In the lab, CrGe (P213) shows a = 4.78 Å (FeSi type). With GGA-PBEsol, we obtain for B20 CrGe a unit cell dimension a of 4.700 angstrom, a density ρ of 7.971 g/cm3, a mean distance to the closest neighbouring atom of 2.379 angstrom, a shortest bond length from Cr to its first coordination sphere of 2.379 angstrom and a distance from chromium to the furthest atom in its first coordination sphere of 2.883 angstrom.
With r2SCAN+D3(BJ), we obtain for HfPt₂Se₃Te₃ (space group P3m1, no. 156) a unit cell dimension a of 3.846 angstrom, a c lattice constant of 17.24 angstrom, a density ρ of 8.938 g/cm3 and a mean distance to the closest neighbouring atom of 2.661 angstrom.
Calculations on Pb₄S₂Se₃Sn (space group R3m, no. 160) with r²SCAN yield a unit cell dimension a of 4.288 angstrom, a c lattice constant of 52.53 angstrom, a density ρ of 7.435 g/cm3 and a mean distance to the closest neighbouring atom of 3.010 angstrom.
With HSE06+D3, we obtain for C7H8N4S (space group P21) (-1% biaxial strain in the (001) plane) a unit cell dimension a of 4.368 angstrom, a b lattice parameter of 5.260 angstrom, a c lattice constant of 17.49 angstrom, a density ρ of 1.493 g/cm3, a mean distance to the closest neighbouring atom of 1.188 angstrom and a shortest bond length from H to its first coordination sphere of 1.024 angstrom.
In the lab, unstrained O3PbZr (Pbam) shows a density of 8.3 g/cm³. With HSE, we obtain for O₃PbZr (space group P2₁/m, no. 11) (+2.4% uniaxial deformation along [010]) a unit cell dimension a of 5.647 angstrom, a b lattice parameter of 3.564 angstrom, a c lattice constant of 7.076 angstrom, a density ρ of 8.139 g/cm3, a mean distance to the closest neighbouring atom of 2.105 angstrom and a shortest bond length from Pb to its first coordination sphere of 2.230 angstrom.
With r²SCAN, we obtain for HfNZr₂ (space group Cmc2₁, no. 36) (ε_biax = -4.5% in the (010) plane) a unit cell dimension a of 3.087 angstrom, a b lattice parameter of 17.60 angstrom, a c lattice constant of 4.965 angstrom, a density ρ of 9.233 g/cm3, a mean distance to the closest neighbouring atom of 2.208 angstrom and a shortest bond length from N to its first coordination sphere of 2.145 angstrom.
With HSE, we obtain for GeLi₂MgS₄ (space group I4̄, no. 82) a unit cell dimension a of 5.618 angstrom, a c lattice constant of 10.57 angstrom, a density ρ of 2.379 g/cm3 and a mean distance to the closest neighbouring atom of 2.304 angstrom.
Calculations on Bi₂FeO₆ (space group Pnnm, no. 58) (at 20 GPa) with r²SCAN yield a unit cell dimension a of 5.362 angstrom, a b lattice parameter of 4.416 angstrom, a c lattice constant of 8.824 angstrom, a density ρ of 9.057 g/cm3, a mean distance to the closest neighbouring atom of 1.908 angstrom and a shortest bond length from Bi to its first coordination sphere of 2.096 angstrom.